DFT results

compound; symmetry; system; theory; remark; result
bare Cu(111); -; F atom (bonded to 3 Cu of the surface) of reacted FNO (split into F (on Cu) and NO (on Cu)), coverage 1.14 per nm²; RPBE ΔSCF on r2SCAN+rVV10 geometries; "its lab check passed, but had no case like this; other products may be lower"; binding energy of the F 1s photoemission line (zero at the Fermi level, calibrated using one measured line) 683.11 eV
molybdenite (MoS2); P6_3/mmc; hydrogen interstitial defect adjacent to a nitrogen dopant on a sulfur site, 2H polytype, at the measured lattice, charge 0, C3v symmetry, atom: the defect's H, with 1 N as neighbours; DFT-r2SCAN; -; "maximum eigenvalue of the atom's 3×3 on-site Hessian block (all other atoms frozen) 41.2 eV/Å²; second-largest eigenvalue of the single-atom Hessian (all other atoms frozen) 2.68 eV/Å²; minimum principal value of the onsite force-constant tensor Φii (all other atoms clamped) 2.66 eV/Å²; EZP(H) − EZP(D) in the harmonic approximation 89 meV"
amorphous Si3N4 film surface with NH2 and NH site densities of 4.3 and 4.3 nm⁻², respectively; -; "tetrakis(dimethylamido)molybdenum adsorbed on a full inhibitor layer of acetic acid (bound by AcOH + NH2* → C2H3O2* + NH3; 4.3 per nm²), 1.16 nm² cell"; r2SCAN+rVV10; "not checked against measurements; one patch of a glass that a learned potential made; the slab has a lower form"; non-dissociative adsorption energy (negative if bound) -0.70 eV
the reaction Al(N(CH3)2)F* → AlF* + N(CH3)2* on Al-terminated Al3Ta(110); -; -; rev-vdW-DF2; this method puts whole depositions too far uphill; energy of reaction with all species adsorbed separately 0.65 eV
InP; F-43m; in tension along [221], other stresses relaxed; DFT-r2SCAN; -; minimum acoustic wave modulus ρv_min² (17.5% strain in tension) 5.3 GPa
RP-type layered perovskite Ba2TiO4; -; (001) film at 0% biaxial strain, space group Fmm2, the ideal Ruddlesden-Popper cell's axes a ≤ b; PBEsol on r2SCAN+rVV10 geometries; not checked against measurements; "mean Z*aa(Ba) 2.69 e; average Z*bb(Ba) 2.69 e; mean Born effective charge Z*cc of Ba 2.88 e; mean Z*aa(Ti) 6.46 e; average Z*bb(Ti) 6.46 e; mean Born effective charge Z*cc of Ti 4.94 e"
bare (10-10) surface of wurtzite ZnO; -; reaction ZnCl2* + TMEDA(g) → ZnCl2(TMEDA)* (TMEDA = tetramethylethylenediamine) at a top Zn atom (originally bonded to 3 O), 1.34 nm² cell; r2SCAN+rVV10; "not checked against measurements; a state may be metastable"; ligand-uptake reaction energy -1.87 eV
decomposition of surface-bound Si2H6 to surface-bound SiH3SiH2 and H on Rh(111) with 4.0 coadsorbed Cl atoms per nm²; -; 1.01 nm² cell; r2SCAN+rVV10//rev-vdW-DF2; "not checked against measurements; it may split as it lands; a bond is so stretched that an adsorbate may be little more than its pieces; an adsorbed state may be short-lived; the slab's lower magnetic state isn't used"; energy of reaction with all species adsorbed separately -3.77 eV
F⁻-induced Si–Ge bond scission in the SiGe model cluster Si(GeH3)(OH)2-GeH3 in water; -; 3 further explicit waters, etchant at 1 mol/L, associative path; ωB97M-V/SMD//B3LYP-D4; this method missed its lab check; "Gibbs free energy of association of the separated reactants into the reactant complex at 25 °C 18.0 kJ/mol; Gibbs free energy of the first transition state (Si-F bond formation) relative to the separated reactants at 25 °C 41.2 kJ/mol; Gibbs free energy of the first intermediate (adduct) relative to the separated reactants at 25 °C 20.0 kJ/mol; Gibbs energy of the Si–Ge cleavage transition state (TS2) at 25 °C measured from the reactants at infinite separation 23.3 kJ/mol; ΔG(separated reactants → Int2) at 25 °C, with the bond cleaved and a new substituent on the central atom 5.4 kJ/mol; TS3 free energy referenced to the free reactants (H transfer, 25 °C) 14.4 kJ/mol"
Si(100)-(2×1):Cl with one Cl on each dimer atom; -; "etch step (*Si)GeCl3 → *SiCl + GeCl2(g) (GeCl2 leaving; once the site has reacted with 2 Cl2; Ge in place of the reacting Si atom), 1.18 nm² cell"; RPBE//r2SCAN+rVV10; "r2SCAN+rVV10 missed its lab check on barriers; includes the strain of a crowded layer"; "Ea from an intermediate 0.39 eV; reverse barrier from the adsorbed products 1.53 eV; overall energy barrier, desorption included (largest energy rise from any state to any later state) 0.39 eV"
an extra Ru atom in amorphous Hf2Si2O5N2; -; mean over cells' lowest sites; r2SCAN+rVV10 on r2SCAN geometries; "not checked against measurements; a learned potential made the glass; an electronic state is unsure"; "charge-state transition level (0/+) referenced to the VBM 1.74 eV; charge-state transition level (−/0) referenced to the VBM 2.35 eV"
corundum (Al2O3); -; oxygen–aluminum divacancy, in its lowest form at each charge; DFT-HSE06; "the supercell may bias an open shell's anisotropy; not checked against measurements"; "(0/-1) charge transition level above the VBM at -1.5% hydrostatic volume change 1.652 eV; (0/-1) charge transition level above the VBM at +1.5% hydrostatic volume change 1.633 eV; ε(0/-1) − E_VBM at -2% biaxial (001) strain 1.624 eV; ε(0/-1) − E_VBM at +2% biaxial (001) strain 1.457 eV; CTL (0/-1) from the valence band edge at -1% strain, [100] uniaxial loading, most favourable orientation 1.629 eV; CTL (0/-1) from the valence band edge at +1% strain, [100] uniaxial loading, most favourable orientation 1.621 eV"
amorphous In-Ga-O with In:Ga = 1:1; -; "Ga atom (bonded to 5 O; to 4 O without the defect; 3.49 Å from the defect) at interstitial H (charge -1; as H on metal; nearest metals In at 1.7 Å, In at 2.0 Å, Ga at 3.2 Å, Ga at 3.5 Å and In at 3.5 Å)"; LAK on r2SCAN geometries; "such values missed their lab check; a learned potential made the glass; usually not the lowest form at this charge; includes a lasting rearrangement of the glass"; ⁷¹Ga C_Q -9.1 MHz
HfCoP; Pnma; r2SCAN structure, axes b < a < c; DFT-PBEsol; -; Sharvin conductance per unit area through the (111) plane 0.0595 ×10¹⁵ S/m²
β-ZrF4(100); -; reaction Zr* + 4 F* + 2 PMe3(g) → Zr vacancy + ZrF4(PMe3)2(g) at a top Zr atom (originally bonded to 6 F), 1.54 nm² cell; rev-vdW-DF2//r2SCAN+rVV10; not checked against measurements; overall reaction energy per atom removed 1.15 eV
amorphous multicomponent oxide with In, Ga and Zn cations in a mole ratio of 3:1:1; -; "O atom (neighbours Zn at 1.99 Å (which has 3 O), In at 2.07 Å (6 O), In at 2.19 Å (6 O), In at 2.47 Å (7 O); 2.87 Å from the defect) at interstitial H (charge -1; as H on metal; nearest metals Zn at 1.6 Å, Zn at 1.7 Å, In at 2.6 Å, In at 2.7 Å and In at 3.5 Å)"; LAK on r2SCAN geometries; "such values missed their lab check; a learned potential made the glass; usually not the lowest form at this charge; includes a lasting rearrangement of the glass; the sign means little, as η is near 1"; "electric quadrupole coupling constant C_Q of the O-17 nucleus -2.65 MHz; η (EFG) 0.91"
melt-quenched amorphous InGaZnO4 (quench rate 270 K/ps); -; "Zn atom (bonded to 4 O; to 5 O without the defect; 3.92 Å from the defect) at an O vacancy holding one H (charge -1; as H on metal; the missing O was bonded to 1 In, 1 Ga and 2 Zn; nearest metals Ga at 1.9 Å, In at 2.2 Å, Zn at 2.2 Å, Zn at 2.7 Å and Zn at 3.6 Å)"; DFT-r2SCAN; "such values missed their lab check; a learned potential made the glass; it may ionize in a larger cell; metals trap two of the electrons, and in HSE06 such forms are almost never as stable as charge +1"; "⁶⁷Zn quadrupole coupling C_Q (eQV_zz/h) 27.7 MHz; η (EFG) 0.46"
the aqueous cleavage of the Ge-H bond of Ge(SiH3)2F-H (a cluster model of SiGe) by water; -; 3 further explicit waters, in pure water, associative path; r2SCAN-D4/SMD//B3LYP-D4; "this method missed its lab check; ωB97M-V's barriers for Ge and SiGe are far above those from measured etch rates"; "free energy of activation ΔG_act (25 °C, max. rise from reactants or any prior minimum) 108.9 kJ/mol; log10 of the Eyring rate constant per bond (s⁻¹) in pure water at 25 °C -6.3"
amorphous multicomponent oxide with In, Ga and Zn cations in a mole ratio of 3:1:2; -; "O atom (bonded to 2 In, 1 Ga and 1 Zn; 2.93 Å from the defect) at an O vacancy holding one H (charge +1; as H on metal; the missing O was bonded to 3 In; nearest metals In at 2.1 Å, In at 2.2 Å, In at 2.6 Å, Zn at 3.3 Å and Zn at 3.5 Å)"; HSE06 on r2SCAN geometries; "such values missed their lab check; a learned potential made the glass"; electric quadrupole coupling constant C_Q of the O-17 nucleus -2.05 MHz
Si2Cl6 adsorbed on Ni/Si-terminated NiSi(111) precovered with 2.6 Si per nm²; -; 1.16 nm² cell; r2SCAN+rVV10//rev-vdW-DF2; the same calculation in rev-vdW-DF2 missed its lab check on clean surfaces; "adsorption energy E_ads (negative = bound) -0.55 eV; change in adsorbate binding energy from the clean surface (positive = weakened, negative = strengthened) 0.03 eV"
elementary step CH2OH* → CH2* + OH* on θ-CuAl2(001) with Al termination; -; -; harmonic transition-state theory on r2SCAN+rVV10//rev-vdW-DF2; the same calculation in rev-vdW-DF2 missed its lab check on barriers; "log10 of the forward rate constant in s⁻¹ at 200 °C 7.7; log10 of the forward rate constant in s⁻¹ at 300 °C 8.7; log10 of the forward rate constant in s⁻¹ at 400 °C 9.5; log10 of the reverse reaction rate per site in s⁻¹ at unit coverages and 300 °C -13.1"
clean Ir(111) surface; -; "surface Ir atom (bonded to 9 Ir, and to Cl and Mo of the adsorbate; 0.1 Å above the adsorbate-free surface's top heavy atom) beside reacted MoOCl4 (split into Cl3MoO (on Ir) and Cl (on Ir)), coverage 0.98 per nm²"; r2SCAN+rVV10; other products may be lower; "shortest Ir–Ir bond length 2.68 Å; longest Ir–Ir bond 2.79 Å; iridium–chlorine bond distance to the adsorbate 2.42 Å; iridium–molybdenum bond distance to the adsorbate 3.03 Å"
wet-etch step in which H3PO4 in water breaks the Zr-O bond of the ZrO2 cluster model ZrF3-OZr(OH)3; -; 3 further explicit waters, etchant at 1 mol/L, an alternative to the lowest path found, a path on which the metal first binds the new group; PBE0-D3(BJ)/SMD//B3LYP-D4; "this method missed its lab check; the metal has fewer neighbors than in many solids, so may react far more easily than its film; the metal may hold too few waters; ωB97M-V's barriers on metals are below measured ones; forms with a further bridge, which can be much lower, were left out"; free energy of activation ΔG_act (25 °C, max. rise from reactants or any prior minimum) 59.4 kJ/mol
gas-phase dissociative ionization e⁻ + n-C3F7OCF=CF2 → CF3CFCF2OCFCF2⁺ (rearranged) + F + 2 e⁻; -; parent molecule: perfluoro(propyl vinyl ether); B2GP-PLYP-D3(BJ)//ωB97X-D3(BJ); "this method's mean absolute error is over its lab check's limit; a ground state's spin is unsure"; thermochemical threshold Eth(0 K) 14.00 eV
Al in place of one W atom 2.2 Å below the W(110) surface; -; -; rev-vdW-DF2; -; "vertical position of Al above the clean surface's outermost atoms -2.17 Å; Al off-centering distance 0.01 Å; shortest Al–W distance 2.74 Å; atoms-in-molecules (AIM) charge of aluminum 1.49 e; maximum atomic displacement d_max in the host 0.08 Å"
C on O's site with added F near the interface of amorphous Al2O3 on amorphous InGaZnO4; -; 6.3 Å into the amorphous InGaZnO4 from interface 2; DFT-r2SCAN; "one site in one model; includes a wider rearrangement of the stack; an unsure charge correction; not checked against measurements"; "binding energy of F relative to a free F atom (positive if bound), charge state +4 before and after binding 5.77 eV; binding energy of F relative to a free F atom (positive if bound), Fermi level at the VBM of amorphous InGaZnO4 5.77 eV; energy released on binding a free F atom, with the Fermi level at mid-gap of amorphous InGaZnO4 5.95 eV; binding energy Eb referenced to an isolated F atom, positive for a bound state, for the Fermi level at the conduction band minimum of amorphous InGaZnO4 6.70 eV"
a free-standing (101) film of 4 cation layers cut from anatase (I41/amd) TiO2; -; bare; r2SCAN+rVV10; not checked against measurements; "avg. bond length of surface O (CN = 2) 1.83 Å; average net atomic charge (Bader) of surface oxygen with 2 cation neighbors -1.03 e; avg. bond length of surface O (CN = 3) 1.97 Å; average net atomic charge (Bader) of surface oxygen with 3 cation neighbors -1.21 e"
the gas-phase dissociative electron attachment e⁻ + P(NCO)3 → P(NCO)2⁻ + NCO; -; -; B2GP-PLYP-D3(BJ)//ωB97X-D3(BJ); not checked against measurements; thermochemical threshold Eth(0 K) 2.02 eV
a regular Al-O bond near the interface of amorphous ZrO2 on amorphous Al2O3; -; 1.0 Å into the amorphous Al2O3 from interface 1, total charge 0, reaction: among the atoms of Al-O + HF, a step that breaks Zr-F, Zr-F, O-Al, O-H and Al-O and forms O-H, Al-F and Al-F; r2SCAN+rVV10; "one path at one site in one model; a more direct path may be much lower; an end point may not be fully relaxed; not checked against measurements"; "Ea (forward) 1.44 eV; reverse reaction barrier 1.59 eV"
4H-SiC; -; tantalum interstitial defect, 4H polytype, charge 0, spin 1/2, about C3v symmetry, nucleus: Si with 4 C at 1.86 to 1.88 Å, 4.98 Å from the atom with the most spin, mean of 3 alike; DD-PBE0 on HSE06 geometries; -; site spin magnetisation (Voronoi-cell integration) 0.003 electrons
COOH adsorbed on Ru(0001) with an O precoverage of 11.8 nm⁻²; -; 1.02 nm² cell; RPBE//rev-vdW-DF2; the same calculation in rev-vdW-DF2 missed its lab check on clean surfaces; "E_f [H2O(g)/CH4(g)/H2(g) reference] 2.86 eV; change in adsorbate binding energy from the clean surface (positive = weakened, negative = strengthened) 0.98 eV"
amorphous multicomponent oxide with In, Ga and Zn cations in a mole ratio of 5:1:6; -; "Zn atom (bonded to 4 O; 3.45 Å from the defect) at interstitial H (charge +1; as a hydroxyl; nearest metals In at 2.6 Å, In at 2.6 Å, In at 2.7 Å, In at 2.8 Å and Zn at 3.5 Å)"; HSE06 on r2SCAN geometries; "such values missed their lab check; a learned potential made the glass; includes a lasting rearrangement of the glass"; ⁶⁷Zn quadrupole coupling C_Q (eQV_zz/h) 17.2 MHz